Y5Ni2Bi in I4/mcm, biaxially strained by -1.2% in the (001) plane by PBEsol -> volume 24.0 Å3/atom
CuGa5Se8 in P-42m by PBEsol -> volume 23.4 Å3/atom